r²SCAN gives Hf2TaCo9 (space group R-3m) (+2.25% biaxial strain in the (0001) plane) a mean atomic volume of 12.6 Å³ per atom.

SCAN predicts that NaCu2VTe4 (space group P-42m, no. 111) has a mean atomic volume of 31.6 Å³ per atom.